Crystal	Space group	System	Functional	Remark	Result
Hf1 Ni1 Rh1 Zn1	#119	substitutional Mo on the Hf site (Mo_Hf), 1 in every 8 substituted	HSE06	-	substitutional energy 2.38 eV
Cd3HgSe4	Pmn21	(010) surface, 14.9 Å film	HISS	-	electron affinity χ 4.57 eV
Ir4 Mg1(110) surface	#87	12.9 Å thick film	r2SCAN+rVV10	-	density of states within about 0.2 eV of the Fermi energy 0.757 states/eV per atom
Al2 Cu3 Zn1(001) surface	#74	6.3 Å thick film	PBEsol	-	E_vac − E_F 4.72 eV
Hf2NbCN2	I4mm	Zr substituting for Hf (next to 4 C and 2 N), 1 in 10	PET-OMat-S (machine-learned potential)	-	substitutional energy 0.13 eV
KMnCl3	I4/mcm	neutral Mn vacancy, 30-atom cell	LDA	-	net spin magnetisation per cell 3 μ_B; largest local magnetic moment (spin contribution) 4.224 μ_B
Ru6Pt	R-3m	(11-20) surface, 4.0 Å film	r2SCAN-L	doubtful	density of states within about 0.2 eV of the Fermi energy 1.333 states/eV per atom
Al1 Pt1 Zn2	#194	substitutional Ge on the Al site (Ge_Al), 1 in every 8 substituted	r2SCAN	-	a-axis lattice constant 4.224 Å; unit-cell edge length c 8.016 Å; average nearest-neighbor distance at the 3-coordinate dopant site 2.437 Å; per-atom volume change ΔV/V_0 0.219 %
Pd4 Si2 Sr1	#136	neutral Sr self-interstitial (Sr_i), supercell of 28 atoms	HSE06	doubtful: the cell, or its vacuum, may be too small for this result	density of states within about 0.4 eV of the Fermi energy 0.313 states/eV per atom
InAlAsSb	P3m1	neutral As-on-In antisite, 36-atom cell	AM05	-	calculated highest occupied to lowest unoccupied eigenvalue gap 0.146 eV
Hf1 N6 Nb3 V2	#156	neutral vanadium-site vacancy (v_V) (site 1 of 2), relative to the pure elements, supercell of 48 atoms	LDA	doubtful: it includes the strain energy of another functional's geometry	E_form 3.66 eV
Co2 Ni1 Ru3(11-20) surface	#156	7.9 Å thick film	r2SCAN	-	net magnetization 0.97 μ_B/atom
N4 Nb2 Ti1 Zr1(11-20) surface	#156	7.5 Å thick film	r2SCAN+D3(BJ)-ATM	-	E_vac − E_F 3.79 eV
Ag1 Al2 Si1 Sr1(100) surface	#44	8.4 Å thick film	v2-sregTM	-	density of states within about 0.2 eV of the Fermi energy 0.428 states/eV per atom
Al1 Ga1 In2 Te4(100) surface	#5	7.0 Å thick film	HSE06	doubtful: it includes the strain energy of another functional's geometry	specific surface energy 0.25 J m⁻²
Pb4 S2 Se3 Sn2 Te1	#8	-	HSE03	doubtful: it includes the strain energy of another functional's geometry	energy relative to the composition-weighted average of Pb2SnSTe2 and Pb2SnSSe2 in their P3m1 forms 9.007 meV/atom
Cu1 Se1 Te1(001) surface	#198	6.3 Å thick film	r2SCAN	-	density of states within about 0.2 eV of the Fermi energy 0.796 states/eV per atom
Cu3 Sn1	#194	substitutional Pb on the Cu site (Pb_Cu), 1 in every 18 substituted	LDA	doubtful: it includes the strain energy of another functional's geometry	substitutional energy 2.05 eV
G-phase MnAl12	-	substitutional Pb on the Mn site (Pb_Mn), 1 in every 4 substituted	r2SCAN	-	substitutional energy 4.83 eV
Nb1 O6 Sc1 Sr2	#12	neutral O self-interstitial (O_i), supercell of 30 atoms	r2SCAN	-	maximum host-atom displacement 0.594 Å
B1 Nb1 Pt1	#63	substitutional Ga on the B site (Ga_B), 1 in every 10 substituted	HSE06	-	density of states within about 0.4 eV of the Fermi energy 0.305 states/eV per atom
C5 Si2 Ti1 W2	#156	substitutional Sb on the Si site (Sb_Si) (site 2 of 2), 1 in every 8 substituted	MACE-MPA-0 (machine-learned potential)	-	substitutional energy 2.76 eV
Cu1 Mg7 O8	#123	-	LDA	doubtful: a missing or small moment may come from starting with too little spin, or none	density of states within about 0.4 eV of the Fermi energy 0.141 states/eV per atom
Cr3Ni5	Cmmm	Co substituting for Ni (site 1 of 3), 1 in 20	PBEsol	doubtful	substitutional energy 0.03 eV
Co1 Ti4(100) surface	#87	3.5 Å thick film	r2SCAN	-	density of states within about 0.2 eV of the Fermi energy 1.226 states/eV per atom
Bi2 Cl7 Tl1	#2	neutral Cl-site vacancy (V_Cl) (site 5 of 7), supercell of 40 atoms	LDA	-	net spin magnetisation per cell 1 μ_B; largest local magnetic moment (spin contribution) 0.527 μ_B
Fe6 Ge4 Mg1(10-11) surface	#166	12.6 Å thick film	r2SCAN	doubtful	specific surface energy 1.41 J m⁻²
Li2 Mg1 Si1	#216	substitutional Pb on the Li site (Pb_Li) (next to 4 Li and 4 Si), 1 in every 32 substituted	PBEsol	doubtful	net spin magnetisation per cell 0.162 μ_B; largest local magnetic moment (spin contribution) 0.012 μ_B
As3 Ba1(100) surface	#14	12.9 Å thick film	HSE06	doubtful: it includes the strain energy of another functional's geometry	specific surface energy 0.34 J m⁻²
Al2 As1 Ga3 In1 P3 Sb2	#1	-	r2SCAN	-	m_h* (harmonic average over directions) 0.199 m₀; energy relative to the composition-weighted average of In4Al2P3Sb2As and Ga4Al2P3Sb2As in their R3 forms 15.51 meV/atom
In3 La3 Rh1 Si2	#157	neutral antisite In on the La sublattice (In_La), relative to the pure elements, supercell of 27 atoms	r2SCAN+SOC	-	E_form 2.37 eV
BaAgInP2	C2/m	(001) surface, 9.1 Å film	HSE12	-	calculated VBM–CBM gap 1.20 eV